Calculations on ZnCdSn3O8 in Cm with AM05 (remark: doubtful: the cell and its end members may not have kept one structure) yield an E_mix (ref. Cd2Sn3O8 and Zn2Sn3O8, both C2/m) of 7.411 meV per atom.